We ran DFT (r2SCAN) on Ag$_2$Zr$_3$ (I4/mmm, No. 139) and found that its mean net atomic charge of Zr from Bader analysis is 0.85 e and its mean net atomic charge of Ag from Bader analysis is -1.14 e.

We ran r2SCAN+U on CeI6Li2Na (R3, #146) and found that its volume per atom is 37 Å3/atom.

We ran r2SCAN shifted to the HSE06 gap on AgCu2F5 (Cmcm) and found that its static refractive index n(0) is 1.70, its optical dielectric constant is 2.90, its refractive index at a wavelength of 589 nm is 1.75, its long-wavelength birefringence is 0.196, its birefringence Δn at 589 nm is 0.241 and its constringence is 17.

When Cs$_3$F$_6$Tb (Fm-3m, No. 225) is calculated with DFT (r2SCAN), the mass per unit volume is 4.52 g/cm3.

We ran DFT (r2SCAN) on TiNiCuZn (F-43m) and found that its average Bader volume of Ti is 9.8 Å³, its average Bader volume of Ni is 14.5 Å³, its average Bader volume of Cu is 13.7 Å³ and its average Bader volume of Zn is 12.7 Å³.

When Cs$_2$GdI$_6$Na (Fm-3m, No. 225) is calculated with r2SCAN+rVV10, the volume per atom is 45 Å3/atom.

We ran DFT (r2SCAN) on Ge$_2$Ni$_2$Sr (P4/nmm, No. 129) and found that its unscreened Drude plasma energy is 4.67 eV, its lowest bare plasma energy over all polarisations is 3.19 eV, its lowest plasmon energy is 14.80 eV, its plasmonic FOM (−Re ε/Im ε) at 633 nm is 0.68, its percentage of solar radiation absorbed by an opaque slab is 37 % and its visible light transmission (VLT) through a 10 nm film is 43 %.

When AuCsPuTe$_3$ (P2$_1$/m, No. 11) is calculated with r2SCAN+rVV10, the net magnetic moment μ is 0.0 μ_B/atom.

When Ca3Pt2Zn2P4 (P-3m1) is calculated with DFT (r2SCAN), the real dielectric function ε$_1$(633 nm) is 0.23 and the imaginary part of the relative permittivity at 633 nm is 6.5.

We ran r2SCAN+rVV10 on Ba$_3$Pd$_2$Sb$_4$ (C2/m, No. 12) and found that its elastic modulus c$_{11}$ is 72.2 GPa, its elastic modulus c$_{12}$ is 36.6 GPa, its elastic modulus c$_{13}$ is 33.9 GPa, its elastic modulus c$_{22}$ is 106 GPa, its elastic modulus c$_{23}$ is 41.3 GPa and its elastic modulus c$_{33}$ is 82.3 GPa.

When Au$_2$MgPd (P4/mmm, No. 123) is calculated with DFT (r2SCAN), the principal EFG component V$_{zz}$ at the Mg site is 0.34 ×10²¹ V/m², the asymmetry parameter of the electric field gradient at Mg is 0.00, the Mg quadrupolar coupling magnitude is 1.64 MHz, the highest Mg NQR frequency is 0.493 MHz, the principal EFG component V$_{zz}$ at the Pd site is -4.83 ×10²¹ V/m² and the asymmetry parameter of the electric field gradient at Pd is 0.00.

We ran DFT (r2SCAN) on Pt$_2$Si$_2$Sn (P6$_3$/mmc, No. 194) and found that its enthalpy of formation is -0.6 eV per atom.

When Rb2TlCo2F7 (Imm2) is calculated with r2SCAN+U, the principal EFG component V$_{zz}$ at the Rb site is -0.63 ×10²¹ V/m², the asymmetry parameter of the electric field gradient at Rb is 0.21, the Rb quadrupolar coupling magnitude is 2.04 MHz, the highest Rb NQR frequency is 1.03 MHz, the principal EFG component V$_{zz}$ at the Tl site is 0.56 ×10²¹ V/m² and the asymmetry parameter of the electric field gradient at Tl is 0.06.

When F$_2$O$_3$Pt$_2$ (P-1, No. 2) is calculated with DFT (r2SCAN), the shear modulus G is 52.9 GPa, the E is 140 GPa, the Poisson ratio is 0.33, the mass per unit volume is 10 g/cm3, the K is 132 GPa and the universal elastic anisotropy index is 1.5.

When HgMnF2 (R-3m) is calculated with r2SCAN+U+rVV10, the real dielectric function ε$_1$(633 nm) is 2.3 and the imaginary part of the relative permittivity at 633 nm is 11.

We ran hybrid DFT (HSE06) on BiIrO$_6$Zr (P-31c, No. 163) and found that its largest sphere-integrated Ir moment magnitude is 0.91 μB and its largest sphere-integrated O moment magnitude is 0.13 μB.